{"formula": "V2Pt2Se5Te3", "sg": "P3m1, trigonal", "xc": "rVV10+SOC", "theoretical band gap [eV]": 0.00}
{"formula": "GaAlSbAs", "sg": "Pmm2, orthorhombic", "xc": "LC-ωPBE", "theoretical band gap [eV]": 5.00}
{"formula": "Li4CdN2", "sg": "C2/m", "xc": "MN15-L", "theoretical band gap [eV]": 0.90}
{"formula": "Y3Ru2Au", "sg": "P4/mmm, tetragonal", "xc": "HSE06", "theoretical band gap [eV]": 0.00}
{"formula": "Zr4CrMn3", "sg": "P4/mmm, tetragonal", "case": "using the Mo4CrMn3 cell parameters", "xc": "rMS-RPBEl", "theoretical band gap [eV]": 0.00}
{"formula": "Hf2Zn3Si", "sg": "Fmmm", "xc": "PBEsol", "theoretical band gap [eV]": 0.00}
{"formula": "A15 V3Ir", "sg": "Pm-3n, cubic", "xc": "vdW-DF3-opt2", "theoretical band gap [eV]": 0.00, "measured": "band gap 0 eV (A15, a metal, no gap)"}
{"formula": "MoFe4Au", "sg": "F-43m, cubic", "xc": "HSE06", "remark": "doubtful", "theoretical band gap [eV]": 0.00}